Calculated properties

amorphous SiO2 with one OH group to six Si (modelled as Si36O75H6), reaction Si-OH + HBr → Si-Br + H2O of one molecule with one Si-OH bond, at one 1.61 Å bond picked for a low transition state, with the attacked Si bonded to 4 O, and the leaving O to 1 H and 1 Si at an angle of 125° to the bond, in the product
functional: r²SCAN+rVV10
remark: the glass is a bond-switching model
distance from the molecule-derived Br to the attacked Si site: 2.17 Å